Relaxed structures from a DFT study of Ru on Zn's site in MgZn3Se4 (P-43m)

They can include metastable forms and reference structures, such as a clean host or a free molecule. Learned potentials proposed many of the starting structures, and made any amorphous part.

A periodic cell (Mg12RuSe48Zn35, charge +2), relaxed in r2SCAN:
96
Lattice="5.7376 11.4751 5.7376 5.7376 5.7376 -11.4751 -5.7376 11.4751 -5.7376" pbc="T T T"
Se 1.435 18.748 -15.692
Zn 2.91 17.17 -14.264
Se 4.27 12.937 -12.941
Se 1.462 15.723 -12.938
Se 4.256 24.406 -12.938
Zn 2.886 14.342 -11.458
Mg 0.045 17.184 -11.442
Zn 2.91 20.017 -11.416
Se 1.476 12.928 -10.001
Se 7.196 12.976 -10.004
Se -1.472 15.747 -10.012
Se 4.268 15.758 -10.006
Se 1.457 18.687 -9.988
Se 4.257 21.49 -10.016
Se 7.207 24.411 -10.002
Se 4.321 9.946 -9.932
Ru 5.741 8.596 -8.596
Zn -0.001 14.35 -8.594
Zn 5.74 14.388 -8.595
Zn 2.879 17.216 -8.595
Zn 0.005 20.091 -8.568
Zn 5.73 20.072 -8.606
Zn 2.856 22.942 -8.601
Zn 5.732 25.788 -8.606
Zn 2.83 11.532 -8.523
Se 4.299 7.267 -7.255
Se 7.165 9.955 -7.272
Se 1.45 10.012 -7.207
Se -1.494 12.946 -7.197
Se 4.276 12.973 -7.201
Se 1.467 15.747 -7.21
Se 7.21 15.766 -7.199
Se 4.263 18.694 -7.202
Se 1.469 21.487 -7.194
Se 7.216 21.487 -7.196
Se 4.268 24.407 -7.208
Zn 8.588 14.342 -5.751
Zn -2.825 14.439 -5.793
Mg 11.424 17.192 -5.765
Zn 8.56 20.012 -5.788
Zn 2.82 8.692 -5.682
Mg -0.013 11.493 -5.722
Mg 5.688 11.506 -5.71
Zn 2.858 14.366 -5.723
Mg 0.014 17.226 -5.741
Mg 5.722 17.22 -5.742
Zn 2.856 20.079 -5.729
Mg 5.729 22.941 -5.732
Zn 2.874 25.807 -5.744
Se 1.474 7.211 -4.283
Se -1.491 10.017 -4.27
Se 1.474 12.945 -4.27
Se 7.211 12.935 -4.282
Se -1.454 15.745 -4.262
Se 10.01 15.728 -4.271
Se 4.272 15.752 -4.267
Se 1.462 18.688 -4.258
Se 7.192 18.698 -4.26
Se 4.254 21.49 -4.265
Se 4.277 10.01 -4.249
Zn 2.889 5.761 -2.871
Zn 0.002 8.624 -2.864
Zn 2.877 11.502 -2.851
Zn 5.737 14.345 -2.885
Zn 0.039 14.35 -2.859
Zn 2.863 17.215 -2.874
Zn 8.558 17.166 -2.944
Zn -0.012 20.086 -2.877
Zn 5.693 20.088 -2.866
Zn 2.847 22.95 -2.877
Se 1.459 4.283 -1.494
Se 4.267 7.213 -1.457
Se 1.472 10.019 -1.477
Se -1.46 12.954 -1.469
Se 4.286 12.956 -1.467
Se 1.479 15.749 -1.467
Se 7.224 15.752 -1.473
Se 4.258 18.685 -1.464
Se 1.458 21.491 -1.458
Mg 0.05 5.776 -0.023
Zn 2.874 8.632 -0.007
Mg 0.015 11.477 0.009
Mg 5.736 11.479 0.004
Zn 2.873 14.341 -0.008
Mg 0.008 17.206 -0.003
Mg 5.734 17.216 -0.015
Zn 2.852 20.072 -0.004
Se 4.266 10.013 1.471
Se 1.468 12.958 1.467
Se 7.206 12.954 1.464
Se 4.271 15.752 1.454
Zn 2.916 5.803 2.788
Zn 5.73 14.351 2.834
Zn 2.856 11.476 2.85
Zn 2.876 17.203 2.858
Se 4.273 12.951 4.252

A periodic cell (Mg12RuSe48Zn35, charge -1, atomic moments summing to 2.5 μB), relaxed in r2SCAN:
96
Lattice="5.7376 11.4751 5.7376 5.7376 5.7376 -11.4751 -5.7376 11.4751 -5.7376" pbc="T T T"
Mg 0.018 17.232 -17.188
Zn 2.863 11.473 -14.337
Zn -0.002 14.362 -14.345
Zn 2.889 22.952 -14.311
Se 1.473 15.756 -12.951
Se 4.267 12.941 -12.938
Zn 2.87 8.637 -11.46
Mg 5.721 11.453 -11.451
Zn 2.858 14.348 -11.487
Mg -0.017 17.233 -11.496
Zn 2.878 20.106 -11.482
Mg 5.738 22.957 -11.469
Se 4.212 10.04 -10.027
Se 1.452 12.963 -10.022
Se -1.472 15.749 -10.007
Se 4.272 15.739 -10.01
Se 1.476 18.683 -10.016
Se 4.282 21.491 -9.992
Zn 2.862 5.747 -8.566
Zn 0.012 8.603 -8.607
Ru 5.742 8.612 -8.602
Zn -2.862 11.474 -8.606
Zn 2.853 11.472 -8.631
Zn -0.005 14.346 -8.624
Zn 5.735 14.327 -8.609
Zn 2.865 17.21 -8.619
Zn 5.735 20.083 -8.609
Zn 2.867 22.956 -8.614
Se 4.215 7.182 -7.173
Se 1.466 10.005 -7.203
Se 7.273 10.04 -7.177
Se -1.446 12.94 -7.226
Se 4.267 12.934 -7.209
Se 1.471 15.742 -7.213
Se 7.203 15.739 -7.209
Se 4.274 18.67 -7.212
Se 10.005 18.684 -7.197
Se 1.47 21.48 -7.212
Se 7.191 21.482 -7.218
Se 4.266 24.426 -7.208
Mg 5.758 11.452 -5.76
Zn 2.877 20.076 -5.75
Zn 2.865 2.869 -5.733
Mg -0.001 5.735 -5.732
Zn -2.867 8.61 -5.744
Zn 2.861 8.577 -5.74
Mg -0.001 11.469 -5.742
Zn -2.858 14.313 -5.732
Zn 2.873 14.334 -5.749
Zn 8.609 14.351 -5.728
Mg 0.003 17.208 -5.741
Mg 5.743 17.208 -5.733
Mg 5.738 22.952 -5.743
Se -1.451 9.988 -4.276
Se 4.265 10.006 -4.276
Se -4.212 12.917 -4.299
Se 1.468 12.943 -4.273
Se 7.199 12.948 -4.269
Se -1.46 15.75 -4.272
Se 4.265 15.737 -4.27
Se 9.997 15.757 -4.26
Se 1.472 18.685 -4.277
Se 7.203 18.678 -4.272
Se 4.271 21.477 -4.276
Se 1.454 7.193 -4.249
Zn -0.002 2.872 -2.855
Zn 2.86 5.725 -2.863
Zn -0.009 8.591 -2.869
Zn 5.738 8.605 -2.888
Zn -2.862 11.481 -2.902
Zn 2.863 11.46 -2.877
Zn -0.008 14.342 -2.872
Zn 5.729 14.332 -2.864
Zn 2.864 17.207 -2.872
Zn 0.013 20.091 -2.868
Se 1.473 4.263 -1.457
Se 4.275 7.205 -1.474
Se 1.465 9.998 -1.469
Se -1.46 12.939 -1.466
Se 4.257 12.933 -1.467
Se 1.466 15.747 -1.467
Se 7.182 15.723 -1.46
Se -1.442 18.71 -1.458
Se 4.267 18.675 -1.473
Se 1.472 21.489 -1.474
Zn 2.865 8.595 -0.002
Mg 0.002 11.474 -0.002
Mg 5.741 11.474 -0.003
Zn 2.863 14.342 -0.002
Se 1.478 7.199 1.471
Se 4.273 10.005 1.463
Se 1.472 12.937 1.473
Se 7.202 12.942 1.473
Se 4.261 15.741 1.471
Se 1.472 18.69 1.47
Zn 2.881 11.472 2.88

A periodic cell (Mg12RuSe48Zn35, charge +1, atomic moments summing to 0.8 μB), relaxed in r2SCAN:
96
Lattice="5.7376 11.4751 5.7376 5.7376 5.7376 -11.4751 -5.7376 11.4751 -5.7376" pbc="T T T"
Se 1.533 18.685 -15.634
Se 1.468 15.734 -12.942
Se 4.253 24.409 -12.944
Mg 5.735 11.493 -11.462
Zn 2.883 14.358 -11.463
Mg 0.019 17.233 -11.502
Zn 2.899 20.026 -11.456
Mg 5.739 5.763 -11.445
Se 4.173 10.053 -9.965
Se 1.429 12.988 -10.015
Se 7.204 12.96 -10.001
Se -1.483 15.784 -10.032
Se 4.276 15.759 -10.002
Se 1.456 18.684 -10.005
Se 4.251 21.489 -10.022
Se 7.2 24.423 -10.007
Ru 5.725 8.645 -8.708
Zn 2.775 11.575 -8.552
Zn -0.027 14.395 -8.607
Zn 5.741 14.369 -8.599
Zn 2.866 17.216 -8.607
Zn 8.622 17.238 -8.573
Zn 5.724 20.085 -8.616
Zn 2.852 22.952 -8.616
Zn 5.729 25.811 -8.611
Se 4.31 7.298 -7.29
Se 7.191 9.91 -7.267
Se 1.437 10.028 -7.206
Se -1.491 12.965 -7.202
Se 4.263 12.97 -7.203
Se 1.463 15.758 -7.204
Se 7.207 15.766 -7.199
Se 4.252 18.7 -7.212
Se 10.023 18.716 -7.173
Se 1.455 21.492 -7.21
Se 7.19 21.507 -7.218
Se 4.252 24.422 -7.219
Mg 5.714 11.463 -5.769
Mg 5.714 17.226 -5.751
Zn 8.547 20.082 -5.762
Mg 0.009 5.748 -5.749
Zn 2.853 8.679 -5.73
Mg -0.02 11.502 -5.724
Zn 8.592 14.348 -5.749
Zn -2.837 14.396 -5.737
Zn 2.853 14.359 -5.726
Mg 0.019 17.233 -5.725
Zn 2.845 20.092 -5.741
Mg 5.717 22.962 -5.739
Se 1.498 7.214 -4.289
Se -1.449 9.988 -4.272
Se 4.277 10.018 -4.264
Se 1.473 12.948 -4.263
Se 7.196 12.93 -4.303
Se -1.439 15.747 -4.253
Se 10.006 15.747 -4.278
Se 4.262 15.758 -4.273
Se 7.175 18.704 -4.275
Se 4.246 21.498 -4.272
Se 1.465 18.704 -4.248
Zn 0.009 2.891 -2.864
Zn -2.865 5.748 -2.872
Zn 2.883 5.761 -2.853
Zn 0.041 8.609 -2.86
Zn 5.729 8.604 -2.857
Zn 2.886 11.502 -2.856
Zn 5.738 14.351 -2.898
Zn 2.869 17.226 -2.868
Zn 8.576 17.212 -2.933
Zn 5.698 20.099 -2.87
Zn 2.85 22.965 -2.877
Zn -2.777 11.407 -2.796
Zn 0.039 14.351 -2.846
Zn -0.001 20.105 -2.848
Se -1.46 7.213 -1.466
Se 1.497 10.015 -1.464
Se 4.285 12.969 -1.466
Se 1.487 15.757 -1.456
Se 7.22 15.764 -1.493
Se 4.264 18.689 -1.464
Se 1.47 4.29 -1.449
Se 4.274 7.216 -1.447
Se -1.42 12.935 -1.447
Se 1.467 21.511 -1.442
Zn 2.889 8.633 0.02
Mg 0.049 11.473 0.031
Mg 5.737 11.487 0.004
Zn 2.89 14.366 0.014
Zn 8.604 14.351 -0.013
Mg 0.001 17.213 -0.001
Zn 2.86 20.078 -0.001
Se 4.275 10.031 1.495
Se 1.494 12.966 1.488
Se 7.2 12.969 1.466
Se 4.289 15.766 1.476
Zn 2.886 5.752 2.824

A periodic cell (Mg6RuSe24Zn17, charge -1, net moment 3 μB), relaxed in HSE06:
48
Lattice="-5.7376 -5.7376 5.7376 -5.7376 5.7376 5.7376 -5.7376 0 -11.4751" pbc="T T T"
Zn -8.625 -0.01 -8.559
Se -10.025 -1.491 -7.169
Se -7.259 1.432 -7.177
Mg -5.752 0.019 -5.765
Zn -8.629 2.832 -5.752
Mg -11.464 -5.718 -5.708
Zn -8.588 -2.902 -5.723
Mg -11.494 -0.02 -5.706
Se -9.954 -4.306 -4.298
Se -7.183 -1.464 -4.275
Se -10.022 1.457 -4.251
Ru -11.476 -2.867 -2.871
Zn -5.746 -2.87 -2.867
Zn -8.595 -0.008 -2.852
Zn -2.87 0.002 -2.869
Zn -11.476 2.869 -2.869
Se -7.201 -4.282 -1.466
Se -4.274 -1.462 -1.459
Se -12.931 1.458 -1.486
Se -7.178 1.489 -1.477
Se -10.002 4.284 -1.475
Se -9.95 -1.434 -1.437
Zn -8.59 -2.838 -0.012
Mg -11.462 -0.02 -0.03
Mg -5.745 0.004 0.003
Zn -8.612 2.87 -0.015
Se -9.99 -4.28 1.441
Se -12.929 -1.493 1.433
Se -7.188 -1.46 1.492
Se -1.476 -1.454 1.477
Se -10.02 1.473 1.459
Se -4.276 1.455 1.466
Se -7.205 4.274 1.46
Zn -11.462 -2.872 2.827
Zn -14.325 -0.011 2.822
Zn -5.753 -2.872 2.909
Zn -8.608 0.013 2.868
Zn -5.731 2.867 2.866
Se -10.028 -1.458 4.246
Se -7.225 -4.28 4.296
Se -7.197 1.473 4.277
Se -4.295 4.273 4.277
Zn -8.626 -2.838 5.747
Mg -11.472 0.004 5.737
Zn -8.603 2.871 5.751
Se -7.269 -1.434 7.175
Se -10.037 1.489 7.214
Zn -8.621 -0.007 8.591

A periodic cell (Mg6RuSe24Zn17, charge +4, net moment 2 μB), relaxed in HSE06:
48
Lattice="-5.7376 -5.7376 5.7376 -5.7376 5.7376 5.7376 -5.7376 0 -11.4751" pbc="T T T"
Se -7.128 1.581 -7.311
Zn -8.469 -2.697 -5.881
Mg -5.635 -0.039 -5.68
Zn -8.742 3.038 -5.603
Se -7.182 -1.473 -4.264
Se -10.02 1.451 -4.285
Se -12.919 4.234 -4.282
Se -10.098 -4.142 -4.15
Se -12.885 -1.568 -4.158
Zn -8.458 0.135 -3.001
Ru -11.483 -2.847 -2.861
Zn -2.867 -0.039 -2.868
Zn -11.472 2.864 -2.873
Zn -5.736 2.863 -2.801
Se -10.073 -1.566 -1.572
Se -7.187 -4.233 -1.496
Se -4.261 -1.462 -1.462
Se -12.93 1.457 -1.458
Se -10.033 4.233 -1.457
Se -7.217 1.462 -1.435
Mg -0.105 -0.035 -0.056
Mg -5.724 -0.009 -0.013
Zn -8.601 2.858 0.036
Mg -11.53 0.044 0.073
Zn -8.464 -3.031 0.16
Se -10.032 -4.253 1.51
Se -12.933 -1.464 1.499
Se -7.202 -1.443 1.451
Se -9.985 1.434 1.457
Se -4.288 1.502 1.495
Se -7.216 4.274 1.461
Zn -2.98 -0.128 2.675
Zn -5.738 -2.872 2.799
Zn -8.608 -0.022 2.868
Zn -11.385 2.86 2.861
Zn -5.827 2.859 2.872
Zn -14.23 -0.13 3.065
Se -7.182 -4.25 4.226
Se -4.284 -1.461 4.243
Se -10.015 -1.441 4.286
Se -7.228 1.435 4.279
Se -4.303 4.266 4.265
Zn -8.753 -3.032 5.574
Mg -5.691 0.042 5.667
Zn -8.613 2.859 5.699
Mg -11.493 -0.008 5.751
Se -9.998 1.464 7.171
Zn -8.758 0.135 8.739

A periodic cell (Mg6RuSe24Zn17, charge -2, net moment 2 μB), relaxed in HSE06:
48
Lattice="-5.7376 -5.7376 5.7376 -5.7376 5.7376 5.7376 -5.7376 0 -11.4751" pbc="T T T"
Se -7.275 1.425 -7.257
Mg -5.753 0.056 -5.807
Zn -8.591 2.847 -5.792
Mg -11.497 -5.678 -5.684
Zn -8.575 -2.877 -5.694
Se -9.903 -4.338 -4.316
Se -7.176 -1.419 -4.284
Se -9.984 1.487 -4.273
Ru -11.678 -2.949 -3.204
Zn -2.871 -0.01 -2.923
Zn -11.47 2.88 -2.903
Zn -8.637 -0.03 -2.836
Se -10.07 -1.546 -1.587
Se -7.179 -4.265 -1.471
Se -4.275 -1.468 -1.496
Se -12.907 1.515 -1.453
Se -7.172 1.488 -1.524
Se -9.992 4.295 -1.495
Zn -8.629 -2.804 -0.073
Mg -11.427 -0.045 -0.091
Mg -5.729 0.021 -0.032
Zn -8.584 2.871 -0.049
Se -9.994 -4.261 1.407
Se -12.903 -1.485 1.4
Se -7.223 -1.429 1.441
Se -10.019 1.481 1.401
Se -7.176 4.289 1.398
Se -1.512 -1.464 1.478
Se -4.284 1.402 1.504
Zn -14.275 -0.01 2.826
Zn -11.482 2.862 2.83
Zn -5.713 2.893 2.838
Zn -5.841 -2.874 2.882
Zn -11.393 -2.785 2.851
Zn -8.696 -0.026 2.879
Zn -2.983 -0.093 2.983
Se -7.253 -4.319 4.246
Se -7.217 1.494 4.209
Se -9.93 -1.535 4.285
Se -4.31 4.291 4.291
Se -4.369 -1.548 4.358
Mg -11.384 -0.035 5.647
Mg -5.761 0.063 5.742
Zn -8.607 2.851 5.731
Zn -7.716 -3.57 6.651
Se -7.37 -1.17 7.132
Se -10.086 1.523 7.199
Zn -8.675 0.095 8.666

A periodic cell (Mg6RuSe24Zn17, charge -4), relaxed in HSE06:
48
Lattice="-5.7376 -5.7376 5.7376 -5.7376 5.7376 5.7376 -5.7376 0 -11.4751" pbc="T T T"
Zn -8.648 -0.005 -8.523
Se -7.217 1.572 -7.365
Mg -5.81 0.096 -5.918
Zn -8.677 2.813 -5.885
Zn -8.56 -2.848 -5.717
Mg -11.634 -5.249 -5.397
Mg -11.104 -0.89 -5.028
Se -7.138 -1.372 -4.301
Se -10.014 1.401 -4.32
Se -9.718 -4.258 -4.195
Ru -11.61 -2.887 -3.483
Zn -2.86 -0.022 -3.025
Zn -11.479 2.832 -2.983
Zn -8.629 -0.006 -2.832
Zn -14.59 0.133 -2.619
Se -10.123 -1.575 -1.718
Se -4.241 -1.47 -1.525
Se -12.886 1.52 -1.452
Se -7.142 1.488 -1.526
Se -10.001 4.273 -1.531
Zn -8.667 -2.79 -0.175
Mg -11.423 -0.092 -0.144
Zn -8.601 2.861 -0.073
Mg -5.684 0.025 -0.025
Se -10.012 -4.275 1.32
Se -12.908 -1.537 1.343
Se -7.278 -1.387 1.367
Se -10.023 1.46 1.379
Se -7.164 4.224 1.382
Se -1.495 -1.445 1.457
Se -4.335 1.458 1.535
Zn -11.385 -2.8 2.784
Zn -5.885 -2.821 2.833
Zn -14.195 -0.058 2.833
Zn -11.473 2.874 2.81
Zn -8.628 0.056 2.921
Zn -5.773 2.872 3.003
Se -7.3 -4.309 4.107
Se -9.954 -1.51 4.213
Se -4.294 -1.537 4.234
Se -7.133 1.361 4.344
Se -12.843 1.458 4.296
Se -4.514 4.398 4.504
Mg -11.327 -0.053 5.707
Zn -8.532 2.809 5.698
Zn -7.802 -3.434 6.574
Se -10.099 1.588 7.199
Se -7.685 -1.106 7.26

A periodic cell (Mg6RuSe24Zn17, charge -3, net moment 1 μB), relaxed in HSE06 with forces of up to 0.13 eV/Å left:
48
Lattice="-5.7376 -5.7376 5.7376 -5.7376 5.7376 5.7376 -5.7376 0 -11.4751" pbc="T T T"
Zn -8.687 -0.052 -8.454
Se -7.205 1.524 -7.351
Mg -5.787 0.081 -5.885
Zn -8.61 2.822 -5.867
Zn -8.604 -2.86 -5.643
Mg -11.565 -0.044 -5.611
Mg -11.578 -5.451 -5.512
Se -7.153 -1.39 -4.293
Se -9.992 1.473 -4.291
Se -9.76 -4.384 -4.21
Ru -11.617 -2.984 -3.453
Zn -2.86 -0.035 -3.013
Zn -11.474 2.868 -2.917
Zn -8.667 -0.05 -2.841
Zn -14.496 0.142 -2.714
Se -10.142 -1.605 -1.703
Se -4.258 -1.468 -1.523
Se -7.168 1.457 -1.542
Se -9.981 4.276 -1.497
Se -7.133 -4.272 -1.442
Se -12.916 1.549 -1.421
Zn -8.678 -2.792 -0.156
Mg -11.436 -0.089 -0.152
Zn -8.587 2.831 -0.066
Mg -5.712 0.016 -0.032
Se -9.998 -4.282 1.344
Se -12.867 -1.554 1.366
Se -7.263 -1.413 1.393
Se -10.036 1.451 1.38
Se -7.16 4.226 1.377
Se -1.522 -1.461 1.494
Se -4.309 1.403 1.529
Zn -11.367 -2.826 2.826
Zn -11.482 2.861 2.817
Zn -5.871 -2.832 2.858
Zn -14.16 -0.092 2.853
Zn -8.692 -0.016 2.881
Zn -5.693 2.902 2.905
Se -7.273 -4.343 4.13
Se -7.203 1.454 4.246
Se -9.932 -1.543 4.273
Se -4.385 -1.527 4.369
Se -4.418 4.366 4.412
Mg -11.355 -0.047 5.685
Zn -8.589 2.856 5.729
Zn -7.753 -3.543 6.564
Se -10.097 1.566 7.201
Se -7.477 -1.17 7.283

A periodic cell (Mg6RuSe24Zn17, charge +3, net moment 1 μB), relaxed in HSE06:
48
Lattice="-5.7376 -5.7376 5.7376 -5.7376 5.7376 5.7376 -5.7376 0 -11.4751" pbc="T T T"
Se -7.166 1.561 -7.313
Zn -8.531 -2.744 -5.836
Mg -5.662 -0.018 -5.704
Zn -8.678 2.992 -5.65
Se -7.19 -1.468 -4.28
Se -10.013 1.462 -4.297
Se -10.051 -4.166 -4.159
Se -12.904 -1.56 -4.167
Zn -8.513 0.088 -2.978
Ru -11.478 -2.855 -2.865
Zn -2.866 -0.035 -2.873
Zn -11.471 2.867 -2.874
Zn -14.432 0.086 -2.768
Zn -5.738 2.861 -2.815
Se -10.046 -1.555 -1.575
Se -7.182 -4.25 -1.483
Se -4.261 -1.476 -1.47
Se -7.225 1.452 -1.455
Se -10.028 4.238 -1.45
Se -12.935 1.466 -1.45
Mg -5.729 -0.016 -0.025
Mg -0.072 -0.016 -0.039
Zn -8.601 2.852 0.025
Zn -8.517 -3.004 0.108
Mg -11.526 0.024 0.053
Se -7.21 -1.461 1.439
Se -10.03 -4.268 1.505
Se -12.947 -1.453 1.506
Se -9.99 1.426 1.454
Se -4.287 1.485 1.475
Se -7.21 4.26 1.463
Zn -2.921 -0.08 2.711
Zn -5.733 -2.878 2.802
Zn -8.604 -0.03 2.864
Zn -11.41 2.855 2.853
Zn -5.797 2.854 2.874
Zn -14.288 -0.076 3.019
Se -7.178 -4.266 4.224
Se -4.266 -1.453 4.225
Se -10.001 -1.459 4.289
Se -7.216 1.425 4.275
Se -4.287 4.271 4.273
Zn -8.695 -3.006 5.616
Mg -5.687 0.021 5.678
Zn -8.605 2.851 5.702
Mg -11.482 -0.015 5.754
Se -9.982 1.45 7.182
Se -7.18 4.237 7.18

A periodic cell (Mg6RuSe24Zn17, net moment 2 μB), relaxed in HSE06:
48
Lattice="-5.7376 -5.7376 5.7376 -5.7376 5.7376 5.7376 -5.7376 0 -11.4751" pbc="T T T"
Se -7.195 -1.426 -9.991
Zn -8.604 0.062 -8.6
Se -9.976 -1.447 -7.208
Se -7.259 1.578 -7.165
Zn -8.521 -2.853 -5.804
Mg -5.741 0.065 -5.77
Mg -11.475 -5.673 -5.705
Mg -11.492 -0.06 -5.717
Zn -8.695 2.884 -5.672
Se -9.956 -4.163 -4.311
Se -7.16 -1.452 -4.298
Se -10.044 1.416 -4.239
Ru -11.478 -2.861 -2.868
Zn -8.607 -0.067 -2.864
Zn -2.87 -0.023 -2.869
Zn -11.476 2.875 -2.869
Zn -5.772 2.866 -2.89
Se -7.172 -4.267 -1.459
Se -4.268 -1.473 -1.451
Se -12.908 1.418 -1.499
Se -7.226 1.453 -1.483
Se -10.021 4.313 -1.484
Se -9.957 -1.568 -1.422
Mg -11.463 -0.057 -0.017
Mg -5.755 -0.005 -0.011
Zn -8.624 2.877 -0.028
Zn -8.538 -2.901 0.066
Se -10.013 1.453 1.435
Se -10.005 -4.275 1.483
Se -7.173 -1.462 1.504
Se -12.978 -1.449 1.471
Se -4.306 1.469 1.458
Se -7.21 4.262 1.452
Zn -5.704 -2.872 2.888
Zn -8.608 0.01 2.869
Zn -14.348 0.062 2.861
Zn -11.453 2.868 2.855
Zn -5.761 2.865 2.882
Se -10.043 -1.46 4.236
Se -7.209 -4.275 4.253
Se -7.202 1.451 4.303
Se -4.32 4.285 4.298
Zn -8.677 -2.903 5.67
Mg -11.464 -0.004 5.75
Zn -8.59 2.878 5.763
Se -7.262 -1.572 7.164
Se -9.987 1.452 7.218
Zn -8.608 -0.066 8.603

A periodic cell (Mg6RuSe24Zn17, net moment 4 μB), relaxed in HSE06:
48
Lattice="-5.7376 -5.7376 5.7376 -5.7376 5.7376 5.7376 -5.7376 0 -11.4751" pbc="T T T"
Se -10.018 -1.485 -7.188
Se -7.286 1.442 -7.172
Zn -8.556 -2.865 -5.765
Mg -5.737 0.015 -5.752
Mg -11.478 -5.721 -5.721
Zn -8.66 2.872 -5.712
Se -9.93 -4.293 -4.301
Se -7.18 -1.465 -4.272
Se -10.028 1.453 -4.254
Ru -11.477 -2.862 -2.868
Zn -8.579 0.005 -2.877
Zn -2.87 -0.008 -2.869
Zn -11.476 2.876 -2.869
Zn -5.738 2.864 -2.887
Se -7.193 -4.274 -1.463
Se -4.266 -1.465 -1.458
Se -12.926 1.453 -1.484
Se -7.196 1.481 -1.477
Se -10.006 4.281 -1.473
Se -9.928 -1.444 -1.428
Zn -8.563 -2.878 0.037
Mg -11.47 -0.014 -0.006
Mg -5.748 0 -0.007
Zn -8.614 2.868 -0.012
Se -10.003 -4.276 1.459
Se -12.937 -1.486 1.451
Se -7.188 -1.456 1.492
Se -1.473 -1.458 1.473
Se -10.014 1.466 1.459
Se -4.284 1.463 1.463
Se -7.213 4.271 1.459
Zn -5.739 -2.874 2.885
Zn -14.311 -0.013 2.87
Zn -8.608 0.012 2.869
Zn -2.904 -0.014 2.868
Zn -11.461 2.866 2.872
Zn -5.753 2.866 2.865
Se -10.028 -1.455 4.246
Se -7.211 -4.276 4.278
Se -7.201 1.466 4.277
Se -4.299 4.273 4.273
Zn -8.653 -2.878 5.698
Mg -11.469 0 5.746
Mg -5.747 -0.014 5.746
Zn -8.6 2.869 5.748
Se -7.29 -1.444 7.165
Se -10.018 1.481 7.214
Zn -8.636 0.005 8.615

A periodic cell (Mg6RuSe24Zn17, charge +2, net moment 2 μB), relaxed in HSE06:
48
Lattice="-5.7376 -5.7376 5.7376 -5.7376 5.7376 5.7376 -5.7376 0 -11.4751" pbc="T T T"
Se -7.204 -1.459 -9.998
Se -7.301 1.598 -7.279
Zn -8.497 -2.769 -5.816
Mg -5.689 0.064 -5.792
Mg -11.523 -5.673 -5.681
Mg -11.477 -0.043 -5.713
Zn -8.717 2.968 -5.661
Se -7.138 -1.423 -4.319
Se -10.037 1.453 -4.275
Se -9.902 -4.149 -4.19
Se -12.999 -1.573 -4.126
Zn -8.524 0.055 -2.97
Ru -11.479 -2.917 -2.88
Zn -2.867 -0.018 -2.867
Zn -11.476 2.883 -2.87
Zn -14.438 0.062 -2.766
Zn -5.73 2.859 -2.843
Se -9.973 -1.585 -1.608
Se -7.139 -4.258 -1.479
Se -4.26 -1.476 -1.471
Se -12.916 1.455 -1.464
Se -7.225 1.461 -1.472
Se -10.01 4.277 -1.475
Mg -11.482 -0.043 -0.023
Mg -5.749 -0.019 -0.029
Zn -8.613 2.866 0.008
Zn -8.522 -2.971 0.053
Se -10 1.416 1.425
Se -10.011 -4.263 1.476
Se -12.935 -1.47 1.47
Se -7.215 -1.465 1.45
Se -4.335 1.477 1.479
Se -7.216 4.259 1.472
Zn -5.747 -2.872 2.843
Zn -2.957 -0.041 2.776
Zn -11.412 2.868 2.826
Zn -8.608 -0.013 2.868
Zn -5.801 2.865 2.908
Zn -14.249 -0.049 2.967
Se -7.2 -4.259 4.265
Se -10.004 -1.465 4.286
Se -4.278 -1.464 4.271
Se -7.216 1.416 4.311
Se -4.345 4.313 4.32
Zn -8.695 -2.967 5.682
Zn -8.601 2.868 5.728
Mg -11.467 -0.018 5.768
Se -9.994 1.468 7.208

A periodic cell (Mg6RuSe24Zn17, charge +2), relaxed in HSE06 with forces of up to 0.18 eV/Å left:
48
Lattice="-5.7376 -5.7376 5.7376 -5.7376 5.7376 5.7376 -5.7376 0 -11.4751" pbc="T T T"
Se -7.162 1.541 -7.274
Zn -8.557 -2.776 -5.787
Mg -5.671 0.007 -5.741
Zn -8.66 2.96 -5.689
Se -7.173 -1.456 -4.291
Se -10.013 1.473 -4.292
Se -10.061 -4.186 -4.193
Se -12.907 -1.535 -4.198
Zn -8.543 0.053 -2.966
Ru -11.483 -2.862 -2.865
Zn -2.869 -0.02 -2.869
Zn -11.476 2.881 -2.869
Zn -14.408 0.053 -2.775
Zn -5.738 2.864 -2.839
Se -7.165 -4.258 -1.486
Se -10.046 -1.533 -1.54
Se -4.261 -1.47 -1.466
Se -7.224 1.45 -1.473
Se -10.004 4.253 -1.465
Se -12.941 1.475 -1.445
Mg -11.502 0.01 0.021
Mg -5.745 -0.014 -0.021
Mg -0.068 0.009 0.006
Zn -8.6 2.857 0.01
Zn -8.535 -2.97 0.054
Se -7.213 -1.468 1.448
Se -9.99 1.435 1.447
Se -10.013 -4.262 1.486
Se -12.945 -1.449 1.484
Se -4.311 1.478 1.484
Se -7.215 4.265 1.467
Zn -5.738 -2.874 2.839
Zn -2.922 -0.037 2.772
Zn -11.414 2.866 2.844
Zn -8.608 -0.02 2.868
Zn -5.798 2.865 2.892
Zn -14.294 -0.034 2.964
Se -7.2 -4.262 4.251
Se -10.004 -1.467 4.291
Se -4.272 -1.447 4.255
Se -7.225 1.435 4.289
Se -4.306 4.283 4.291
Zn -8.679 -2.969 5.681
Mg -5.717 0.011 5.717
Zn -8.614 2.858 5.726
Mg -11.473 -0.013 5.761
Se -9.991 1.451 7.209
Se -7.21 4.253 7.202
